Computed values

AgInSeTe [R3m], +2.4% equibiaxial strain in (0001) | r²SCAN | lattice constant a 4.590 Å | lattice constant c 21.12 Å | density 5.549 g/cm³ | mean distance to the nearest neighbour 2.742 Å | shortest distance from Te to its first shell of neighbours 2.717 Å | longest distance from Te to its first shell of neighbours 2.751 Å
Hf4MoSi3 [I4/mcm] | r²SCAN | lattice constant a 10.29 Å | lattice constant c 5.187 Å | density 10.81 g/cm³ | mean distance to the nearest neighbour 2.660 Å | shortest distance from Hf to its first shell of neighbours 2.721 Å | longest distance from Hf to its first shell of neighbours 3.383 Å
Co5Ni [Cmmm], +1.6% axial strain in the [100] direction | r²SCAN | lattice constant a 3.567 Å | lattice constant b 10.31 Å | lattice constant c 3.519 Å | density 9.064 g/cm³ | mean distance to the nearest neighbour 2.457 Å | shortest distance from Co to its first shell of neighbours 2.456 Å
RbCuZnS2 [Cmme] | GGA-PBEsol | lattice constant a 5.844 Å | lattice constant b 13.22 Å | lattice constant c 5.788 Å | density 4.136 g/cm³ | mean distance to the nearest neighbour 2.432 Å [experiment: RbCuZnS2 (tetragonal, I4/mmm): density 4.34 g/cm³ (X-ray density)]
MgMnRu4Ga2 [P4/mmm], ordered, space group P4/mmm, 33% unlike pairs | GGA-PBEsol | lattice constant a 4.243 Å | lattice constant c 5.953 Å | density 9.652 g/cm³ | mean distance to the nearest neighbour 2.585 Å
InSiS3 [P-31m] | HSE06+D3 | lattice constant a 6.189 Å | lattice constant c 6.712 Å | density 3.566 g/cm³ | mean distance to the nearest neighbour 2.235 Å | shortest distance from Si to its first shell of neighbours 2.129 Å | longest distance from Si to its first shell of neighbours 2.244 Å
ScCu3O6 [Cmmm], -1% uniaxial strain along [010] | r²SCAN | lattice constant a 6.743 Å | lattice constant b 9.482 Å | lattice constant c 3.181 Å | density 5.414 g/cm³ | mean distance to the nearest neighbour 1.892 Å | shortest distance from Cu to its first shell of neighbours 1.813 Å
Ti2VPtN [P4/mmm] | r²SCAN | lattice constant a 4.126 Å | lattice constant c 3.843 Å | density 9.029 g/cm³ | mean distance to the nearest neighbour 2.158 Å | shortest distance from N to its first shell of neighbours 1.921 Å | longest distance from N to its first shell of neighbours 2.063 Å